Calculated properties

Q: What does r²SCAN give for RbSeF6 in R-3m?
A: The V/N is 16.1 A^3/atom.

Q: What does r²SCAN+rVV10 give for InHfSe₂ in R3m, #160?
A: The V/N is 25.3 A^3/atom.

Task: estimate the r²SCAN+rVV10 result for HfZrCCl₂ in P3m1, #156.
Answer: V/N 18.0 A^3/atom

Q: What does r²SCAN give for SrNi₃Zn₆ in R3m, #160?
A: The V/N is 15.3 A^3/atom.